(101)-oriented alpha-cristobalite SiO2 with a silanol number of 4.9 OH/nm2 (all single silanols), reaction La-O-H* + AlMe3 → La-O-AlMe2* + CH4 (next cycle's ligand exchange; following O-H* + LaCp3 → O-La(C5H5)2* + CpH and then O-La(C5H5)2* + H2O → O-La(C5H5)(OH)* + CpH and then O-La(C5H5)(OH)* + H2O → O-La(OH)2* + CpH; the grafted La is bonded to two O and two OH of the surface), simulation cell of area 1.63 nm² by transition-state theory on r2SCAN+rVV10 (remark: this method missed its lab check on barriers; the starting surface has a lower form) → log10 of the rate constant (s⁻¹) for reaction from the adsorbed state at 100 °C -1.0, log10 of the rate constant (s⁻¹) for reaction from the adsorbed state at 200 °C 2.1, log10 of the rate constant (s⁻¹) for reaction from the adsorbed state at 300 °C 4.1, log10 of the rate constant (s⁻¹) for reaction from the adsorbed state at 400 °C 5.6